Simulation summary

formula; symmetry; theory; result
AlHgSr; Imm2, No. 44; r²SCAN; "electron occupation of the 5d subshell per mercury atom 9.9; centre of gravity of the occupied Hg 5d states with respect to the Fermi energy -7.81 eV; electron occupation of the 3p subshell per aluminum atom 3.1; centre of gravity of the occupied Al 3p states with respect to the Fermi energy -2.05 eV"
U₂YTl₃Te₆; C2/m, No. 12; r²SCAN+rVV10; "electron occupation of the 6s subshell per thallium atom 1.9; centroid of the occupied Tl 6s PDOS (E_VBM = 0) -5.46 eV; electron occupation of the 6p subshell per thallium atom 1.0; electron occupation of the 4d subshell per yttrium atom 1.8; electron occupation of the 6d subshell per uranium atom 2.1; electron occupation of the 5f subshell per uranium atom 3.2"
BaSnF₄ (barium tetrafluorostannate); Amm2, No. 38; r²SCAN; "electron occupation of the 5p subshell per barium atom 5.9; centroid of the occupied Ba 5p PDOS (E_VBM = 0) -11.22 eV; electron occupation of the 5s subshell per tin atom 1.8; centroid of the occupied Sn 5s PDOS (E_VBM = 0) -3.34 eV; electron occupation of the 5p subshell per tin atom 0.8; centroid of the occupied Sn 5p PDOS (E_VBM = 0) -3.87 eV"
HgK₂RbF₆; P2₁/c, No. 14; r²SCAN; "electron occupation of the 4p subshell per rubidium atom 6.0; centroid of the occupied Rb 4p PDOS (E_VBM = 0) -8.06 eV; electron occupation of the 3p subshell per potassium atom 6.0; centroid of the occupied K 3p PDOS (E_VBM = 0) -10.66 eV; electron occupation of the 5d subshell per mercury atom 9.5; centroid of the occupied Hg 5d PDOS (E_VBM = 0) -5.09 eV"